Calculated properties

fluorinated m-HfO2(001) with 7.6 bridging F/nm², C atom (in C4F5; bonded to 2 C and F) of reacted hexafluorobutadiene (split into C4F5 (on Hf and O) and F (on Hf)), coverage 0.95 per nm² | HSE06 ΔSCF on r2SCAN+rVV10 geometries (remark: not checked against measurements; one of several forms of this termination; the surface is metastable, as it has a lower form; other products may be lower) | carbon 1s core-level binding-energy shift relative to carbon bonded to 2 carbon and F in gaseous C4F6 -0.82 eV
amorphous SiO2 surface at a coverage of 4.1 OH per nm², C atom (in a molecule with no bond to the surface; bonded to 3 H and N; one of 10 alike) of intact adsorbed Ta(NMe2)5, coverage 0.69 per nm² | r2SCAN ΔSCF on r2SCAN+rVV10 geometries (remark: not checked against measurements; one small patch, and a learned potential made the glass; the surface is metastable, as it has a lower form; at best metastable, as a reacted form is lower) | C 1s binding energy shift with respect to C bonded to 3 H and N in gaseous pentakis(dimethylamido)tantalum -0.12 eV | initial-state part of the C 1s shift (relative to C bonded to 3 H and N in gaseous Ta(NMe2)5) 0.46 eV